Crystal; Symmetry; Theory; Remark; Formation energy [eV/atom]
RbCuF3; I4/mcm; HSE06; -; -2.1
Ti6C2N; P42/mnm; HSE06; -; -1.0
RuCo4Cu9; P-6m2; r²SCAN; doubtful; 0.1
CuMnTe2; P-4m2; MACE-MPA-0 (machine-learned potential); -; -0.1
ZrMo3C2N2; C2/m; r2SCAN+SOC; doubtful: it includes the strain energy of another functional's geometry; -0.5
CuTiGe; Pnma; LDA; doubtful: it includes the strain energy of another functional's geometry; -0.5
Y4Co2NiGa; Pmm2; PBEsol; -; -0.3
PdAu2In; I-4m2; optB86b-vdW; doubtful: it includes the strain energy of another functional's geometry; -0.3